crystal, space group, functional, "volume dependence of the magnetic moment, ∂ln m/∂ln V", bulk modulus of elasticity [GPa]
La3Zn2Ge2, Immm, r2SCAN, 0.01, 64.4
Mg2MnPd4Sb (magnesium manganese palladium antimonide), "R-3m, #166", r2SCAN, 0.18, 119
Sc2MgCo intermetallic, "P4/mmm, #123", r2SCAN, 0.82, 64.4
NiCr2Te4, Fd-3m, r2SCAN, 1.00, 60.3